Simulation summary

VASP (rev-vdW-DF2) predicts that the CFI polymorph of SiO2 under 0.7 bar at 310 K (Xe alone) has a heat of adsorption of 23.1 kJ mol⁻¹ and an intracrystal diffusional barrier of 0.999 RT. Our DFT code (r2SCAN-D4) predicts that the AlPO4 molecular sieve with the ATO structure at 3.5 bar and 312 K (CF4 alone) has a heat of adsorption of 33.3 kJ mol⁻¹.